Simulation summary

- bare Ru(0001) surface versus a methylated amorphous SiO$_{2}$ surface used to model SiOCH, with 2.8 Si-CH$_{3}$ and 1.4 OH per nm², initial uptake of bis(ethylcyclopentadienyl)ruthenium after the inhibitor diethyl sulfide (100 Pa; a full layer wherever it stays), at 10 Pa precursor: transition-state theory on rev-vdW-DF2//r2SCAN+rVV10 (no better than guessing on published processes) (remark: this method missed its lab check on sticking probabilities; first steps on ideal surfaces, not a film's selectivity; one patch of a glass that a learned potential made; the limits are for a further step that takes 1 s or no time; the slab may have a lower form; this approach missed its lab check on selectivity; uptake on Ru(0001) is rough; uptake on SiOCH may be too high) lower limit of log10 of the uptake-rate ratio Ru(0001)/SiOCH at 150 °C 6.0, upper bound on log10 of the uptake-rate ratio, Ru(0001) to SiOCH, at 150 °C 9.0